Computed values

Within DFT (r2SCAN), CaGdO2 (R-3m) is found to have a largest local moment of 6.95 μB, a magnetization of 0.00 T, an absolute value of the spin polarization at EF of 0.00 % and an energy of the lowest non-ferromagnetic order relative to the ferromagnetic state of -30 meV per magnetic atom. CrAl₁₅N₁₆ (P3m1) was studied in DFT (r2SCAN), where its density equals 3.37 g/cm^3, its decomposition energy (negative if stable) equals 57 meV/atom and its cohesive energy of the solid equals 5.71 eV atom⁻¹. AlPt₂Li (I4/mmm) was studied in r2SCAN+rVV10, where its shear modulus equals 85 GPa and its modulus of elasticity in tension equals 219 GPa. GaCuLi₂Cs₂S₄ (Ibam) was studied in hybrid DFT (HSE06), where its computed minimum direct band gap equals 3.60 eV and its computed band gap with SOC equals 3.56 eV. Within hybrid DFT (HSE06), HgLa₂O₂Te₂ (P4₂/nmc) is found to have a formation energy of -2.31 eV atom⁻¹. SnAlAgSe₄ (Imma) was studied in hybrid DFT (HSE06), where its formation energy equals -0.58 eV atom⁻¹. Within DFT (r2SCAN), Pd₅LaTe₂ (I4/mmm) is found to have an atomic volume of 21.3 Å³/atom. The (110) surface of Bi2O3 (Pbcn) was studied in DFT (r2SCAN), where its VBM depth below vacuum equals 5.20 eV. Na₄P₂Se₆ (P1) was studied in r2SCAN+rVV10, where its atomic volume equals 25.4 Å³/atom. a (0001)-oriented Co₅Ge surface (P3̄m1) was studied in DFT (r2SCAN), where its workfunction equals 4.71 eV. The (001) surface of Ge7Se12F4 (P-4) was studied in r2SCAN+rVV10, where its semilocal ionisation potential IP = E_vac − EV equals 7.46 eV and its E_vac − E_CBM (semilocal DFT) equals 5.43 eV. AuTa₂Ti₄C₄Cl₃ (C2/m) was studied in DFT (r2SCAN), where its bulk modulus equals 74 GPa. Within DFT (r2SCAN), a (011)-oriented Ir₂RuTi₂GeSi surface (I2₁2₁2₁) is found to have a surface energy of 2.35 J/m^2. Na₆Ga₂O₈He (P1) (non-spin-polarized) was studied in DFT (r2SCAN), where its atomic volume equals 12.9 Å³/atom. Within the study of adsorption in BEEF-vdW (on RPBE's structures), a (001)-oriented LaSbTe surface (P4/nmm) (slab: large) is found to have a Bayesian error estimate σ for the adsorption energy of oxygen (BEEF-vdW) of 0.31 eV. Within DFT (r2SCAN), a (113)-oriented Au₉Hf surface (C2/m) is found to have a workfunction of 4.99 eV.